Simulation summary

Crystal & Symmetry & System & Functional & Remark & Result \\
\hline
epsilon carbide (Fe$_3$C) & - & - & DFT-PBEsol & - & spin-resolved e-ph coupling parameter λ (minority spin) 0.78; λ$_{tr}$ (minority spin) 0.79 \\
Sc2S3 & C2/c & holes & r2SCAN+SOC & - & thermopower S with 1e+18 carriers/cm³ at 900 K 708 μV/K; thermopower S with 1e+19 carriers/cm³ at 900 K 514 μV/K; thermopower S with 1e+20 carriers/cm³ at 900 K 325 μV/K; thermopower S with 1e+21 carriers/cm³ at 900 K 170 μV/K \\
monoclinic BiScO$_3$ & C2/c & conduction electrons & r2SCAN+SOC & - & thermopower S with 1e+18 carriers/cm³ at 900 K -594 μV/K; thermopower S with 1e+19 carriers/cm³ at 900 K -397 μV/K; thermopower S with 1e+20 carriers/cm³ at 900 K -211 μV/K; thermopower S with 1e+21 carriers/cm³ at 900 K -87 μV/K \\
rhombohedral NaZn$_4$As$_3$ & R$\bar{3}$m & - & HSE06+SOC & - & intrinsic electron or hole concentration at 600 K 8e+16 cm⁻³; intrinsic electron or hole concentration at 900 K 1.4e+18 cm⁻³ \\
orthorhombic Zn$_2$TiON$_2$ & Cmc2$_1$ & - & DFT-r2SCAN & - & powder SHG coefficient 9.33 pm/V; largest second-harmonic generation d coefficient for all-parallel polarisations 19.4 pm/V; Miller δ 0.081 pm/V \\
GeSi3 & P-4m2 & at 300 K & DFT-r2SCAN & - & median mean free path (MFP) of heat-conducting phonons 1200 nm; v$_{median}$ of heat-carrying phonons 3.9 km/s; median phonon scattering time for heat-carrying modes 270 ps \\
monoclinic CaTiGeO$_5$ & C2/c & conduction electrons & r2SCAN+SOC & - & (S²σ/τ)_max at T = 300 K subject to abs(S) ≥ 100 μV/K 5.5 ×10¹⁰ W/(m K² s) \\
chalcopyrite MgSiN$_2$ & - & absolute temperature 600 K & DFT-r2SCAN & - & third-order anharmonic force in classically sampled thermal configurations as a percent of the harmonic force 18; 4ph percentage of the scattering rate of heat-carrying modes 5; percentage of κ$_{lat}$ carried by phonon coherences 2 \\
chalcopyrite BeGeAs$_2$ & - & absolute temperature 300 K & DFT-r2SCAN & - & third-order anharmonic force in classically sampled thermal configurations as a percent of the harmonic force 15; 4ph percentage of the scattering rate of heat-carrying modes 6; percentage of κ$_{lat}$ carried by phonon coherences 0.00 \\
ν-DyBO$_3$ & - & absolute temperature 600 K & DFT-r2SCAN & - & single-grain lattice thermal conductivity κ$_l$ (a axis, 100 nm grain) 1.8 W/(m K); κ$_L$ along b in a single 100 nm grain 1.7 W/(m K); phonon thermal conductivity in the c direction inside one 100 nm grain 1.8 W/(m K) \\
AuBe5-type ZrCu$_5$ & - & - & DFT-r2SCAN & - & superconducting critical temperature T$_c$ at μ* = 0.10 1.5 K; superconducting critical temperature T$_c$ at μ* = 0.16 0.38 K \\
La3Ta2N5S2 & I4/mmm & - & DFT-r2SCAN & - & formation energy relative to the convex hull 0.0 meV/atom; cohesive energy E$_c$ 6.68 eV/atom; density ρ 7.77 g/cc; formation energy per atom including spin-orbit coupling -1.880 eV/atom \\
Bi3AlO6 & Cmc21 & - & DFT-r2SCAN & - & percent change in lattice parameter a per 1% change in volume 0.57; relative change in lattice constant b (%) for a volume expansion of 1% 0.78; per cent change in c-axis length for a unit-cell volume change of 1 per cent -0.35 \\
monoclinic ordered Sr$_3$Sb$_{0.5}$P$_{1.5}$ & P2$_1$/m & conduction electrons & r2SCAN+SOC & The undoped crystal's own electrons and holes change the coefficient by 10 μV/K or more up to 10¹⁸ per cm³ at 900 K, and the second set's often at heavier doping and lower temperature too. Those values hang on the gap, and on giving electrons and holes the same relaxation time. r2SCAN usually makes a gap too narrow. HSE06 gives these bands a gap of 1.28 eV & maximum power factor per unit relaxation time (PF/τ) at 300 K 11 ×10¹⁰ W/(m K² s); maximum power factor per unit relaxation time (PF/τ) at 600 K 19 ×10¹⁰ W/(m K² s); maximum power factor per unit relaxation time (PF/τ) at 900 K 23 ×10¹⁰ W/(m K² s) \\
GeSiAsP & P3m1 & at 600 K & r2SCAN+rVV10 & - & median phonon group velocity (heat-carrying modes, κ$_{max}$ direction) 2.5 km/s; median τ of heat-carrying phonons along the κ$_{max}$ direction 30 ps \\
orthorhombic SrCaGa$_4$O$_8$ & Imm2 & - & DFT-r2SCAN & - & maximum thickness-shear electromechanical coupling coefficient k² 6.3 %; maximum clamped-film piezoelectric constant e$_{31}$,f 0.94 C m⁻²; maximum harvesting FOM (e$_{31}$,f)²/(ε_0ε_r) 8.6 GPa \\